1. Nb2Ni2GeSi [No. 26], (1 1 0) slab, 9.8 Å thick layer: HSE12s (remark: doubtful: it includes the strain energy of another functional's geometry) surface formation energy 2.7 J/m2
2. Sc5Ir6Sn [No. 12], neutral interstitial B, 24 atoms/cell: DFT-HSE06 electronic DOS in a window of about ±0.4 eV centered on the Fermi energy 0.224 states/eV per atom
3. Ag2CdP2S6, neutral P-on-S antisite defect in a sheet, 33-atom host supercell, chemical potentials taken from the elemental phases: DFT-PBEsol energy of formation 1.8 eV
4. SrMgZn, film with its surfaces parallel to the (001) planes, ≈8-Å-thick layer with the outermost Sr substituted by Eu, indices in the ordered crystal's lattice basis: DFT-HSE06 electronic DOS in a window of about ±0.2 eV centered on the Fermi energy 0.662 states/eV per atom, DOS spin polarization near EF -11.99 %, maximum local spin moment 7.037 Bohr magnetons
5. Ni9Hf4Ti5 [No. 157]: MACE-MPA-0 (machine-learned potential) Debye temperature from elastic constants 245.6 K
6. BaIrGe [No. 198], (0 0 1) slab, 6.7 Å thick layer: vdW-DF electronic DOS in a window of about ±0.2 eV centered on the Fermi energy 0.434 states/eV per atom
7. SrMg2Zn2O5 [No. 12]: DFT-PBEsol (remark: doubtful) hole effective mass mh* harmonically averaged over directions 1.067 m0
8. monoclinic Nb6C5 [No. 12], Bi dopant on a Nb site (site 2 of 2), 1 out of 18: DFT-r2SCAN substitutional energy 7.0 eV
9. WMo3P6Sb2 [No. 8]: DFT-PBEsol electronic DOS in a window of about ±0.4 eV centered on the Fermi energy 0.222 states/eV per atom, Hill-averaged shear modulus GH 112.3 GPa, E_Hill 276.0 GPa, highest zone-center phonon frequency of the computed cell 458.1 cm^-1, Poisson's ratio (Hill) 0.229, aggregate compressional wave velocity VP 6.403 km s⁻¹
10. Pd20Ag3Au [No. 139]: EAM (force field) Hill-averaged shear modulus GH 44.95 GPa, E_Hill 124.3 GPa, highest zone-center phonon frequency of the computed cell 210.9 cm^-1, alloy formation enthalpy from the P4/mmm parent compounds Pd5Au and Pd5Ag -0.194 meV/atom, Poisson's ratio (Hill) 0.383, aggregate compressional wave velocity VP 4.411 km s⁻¹
11. Ba2SrWO6 [No. 12], (0 1 0) slab, 12.0 Å thick layer: DFT-PBEsol surface formation energy 0.8 J/m2
12. In4AlP5 [No. 119], (1 0 0) slab, 8.2 Å thick layer: DFT (LDA) ionisation energy 5.3 eV
13. ZrSSe [P2/m], sheet, 4 layers: rVV10 hole effective mass mh* harmonically averaged over directions 0.204 m0
14. La2ZnGa3Al4 [No. 115], Sn dopant on a Ga site (5-fold site), 1 out of 12: DFT-r2SCAN electronic DOS in a window of about ±0.4 eV centered on the Fermi energy 0.361 states/eV per atom
15. Ga2Al2PSb3 [No. 8], (0 1 0) slab, 6.3 Å thick layer: DFT-PBEsol (remark: doubtful) workfunction 5.0 eV
16. TiVO4 [C2/m], (001) surface, 12.3 Å film: DFT-PBEsol surface formation energy 0.6 J/m2
17. SnGe7 [No. 12], neutral Ge monovacancy (site 2 of 5), 32 atoms/cell: DFT-PBEsol electronic DOS in a window of about ±0.4 eV centered on the Fermi energy 0.196 states/eV per atom
18. Zr3S [No. 63]: AM05 electronic DOS in a window of about ±0.4 eV centered on the Fermi energy 0.752 states/eV per atom
19. In7GaAs8 [No. 3], Si dopant on an As site (site 4 of 4), 1 out of 16: optB88-vdW substitutional energy 1.4 eV
20. YFe2O6 [No. 162]: DFT-r2SCAN maximum local spin moment 2.057 Bohr magnetons
21. Au7Cu2 [P-62m], (10-10) surface, 13.3 Å film: DFT-PBEsol workfunction 5.2 eV
22. Si4C [No. 166], (11-20) slab, 5.2 Å thick layer: DFT-r2SCAN average distance from each atom to its closest neighbor 2.037 angstrom, distance between the top and bottom atomic planes of the slab 4.569 angstrom, shortest interatomic distance 1.798 angstrom
23. Sr3SiO [No. 74]: MACE-MPA-0 (machine-learned potential) Hill-averaged shear modulus GH 31.84 GPa, E_Hill 78.86 GPa, Poisson's ratio (Hill) 0.238, aggregate compressional wave velocity VP 4.823 km s⁻¹, transverse elastic wave velocity in the polycrystal 2.827 km s⁻¹, Debye temperature from elastic constants 316.7 K
24. B2NP [No. 115], (1 0 0) slab, 13.0 Å thick layer: DFT-PBEsol electron affinity (EA) 4.9 eV
25. K2AlF6, film with its surfaces parallel to the (10-10) planes, ≈10-Å-thick layer with the outermost K substituted by Cs, indices in the ordered crystal's lattice basis: DFT-PBEsol workfunction 6.5 eV
26. Zr4ZnN3 [No. 194], Mg dopant on a Zn site, 1 out of 6: DFT-PBEsol electronic DOS in a window of about ±0.4 eV centered on the Fermi energy 0.431 states/eV per atom
27. full-Heusler Ba2AuSb, (1 1 0) slab, 5.7 Å thick layer: DFT-PBEsol electron affinity (EA) 2.6 eV
28. KSnFBr2 [No. 11], freestanding sheet, 1L nanosheet: r²SCAN+D3(BJ) electron effective mass m* 0.49 m0
29. CsMnInCl6 [No. 149], (11-20) slab, 6.5 Å thick layer: DFT-HSE06 surface formation energy 0.1 J/m2
30. SnGe4S3Te2 [No. 160], (11-20) slab, 8.1 Å thick layer: DFT-HSE06 calculated E_gap 1.2 eV
31. SnGe3SeTe3 [No. 160], neutral Ge monovacancy (site 3 of 3), 32-atom host supercell, chemical potentials taken from the elemental phases: DFT (LDA) (remark: doubtful: it includes the strain energy of another functional's geometry) energy of formation 1.0 eV
32. BeHg3Te2S2 [No. 38]: DFT (LDA) (remark: doubtful: the cell and its end members may not have kept one structure) alloy formation enthalpy from the Amm2 parent compounds BeHg3Te4 and BeHg3S4 51.10 meV/atom